Simulation summary

clean Cu(111) surface, P atom (bonded to 4 Cu of the surface) of reacted PCl3 (split into P (on Cu) and 3 × Cl (on Cu)), coverage 1.14 per nm²
functional: r²SCAN ΔSCF on r²SCAN+rVV10 geometries
remark: its lab check passed, but had no case like this; other products may be lower
core-level P 2p3/2 binding energy (from the Fermi level, calibrated to one measured line): 127.75 eV

clean Al(111) surface, P atom (bonded to 3 H, and to Al of the surface) of intact adsorbed PH3, coverage 0.91 per nm²
functional: PBEsol ΔSCF on r²SCAN+rVV10 geometries
remark: its lab check passed, but had no case like this
core-level P 2p3/2 binding energy (from the Fermi level, calibrated to one measured line): 131.27 eV